We ran HSE06 hybrid DFT on a H interstitial defect next to a Ga-site vacancy in zinc-blende gallium arsenide (charge -1, spin 1/2, about Cs symmetry, nucleus: As with 4 Ga at 2.45 to 2.47 Å, 4.14 Å from the atom with the most spin, mean of 2 alike) (remark: probably depends on the cell's size; rough, as it's sensitive to the k-mesh) and found that its arsenic-75 quadrupolar coupling constant CQ is -5.39 MHz and its electric field gradient asymmetry parameter is 0.86.

We ran DD-PBE0 on HSE06 geometries on an As atom occupying a N lattice site in wurtzite aluminum nitride (charge +1, spin 1/2, about C3v symmetry, nucleus: As with 4 Al at 2.27 to 2.47 Å, part of the defect and with the most spin) and found that its arsenic-75 quadrupolar coupling constant CQ is 310 MHz and its net unpaired spin inside the atomic Voronoi polyhedron is 0.496 electrons.

We ran DD-PBE0 on HSE06 geometries on a N interstitial defect next to substitutional As in diamond cubic silicon (charge +1, spin 1/2, about C1 symmetry, nucleus: As with 4 Si at 2.40 to 2.42 Å, part of the defect, 4.57 Å from the atom with the most spin) (remark: this charge is never the stable one) and found that its arsenic-75 quadrupolar coupling constant CQ is -16.8 MHz and its net unpaired spin inside the atomic Voronoi polyhedron is 0.008 electrons.

We ran DD-PBE0 on HSE06 geometries on a Si-site vacancy next to an As atom occupying a Si lattice site in quartz (silica) (P3_221) (charge 0, spin 1/2, about C1 symmetry, nucleus: As with 4 O at 1.60 to 1.73 Å, part of the defect, 3.85 Å from the atom with the most spin) and found that its arsenic-75 quadrupolar coupling constant CQ is -144 MHz and its net unpaired spin inside the atomic Voronoi polyhedron is 0.000 electrons.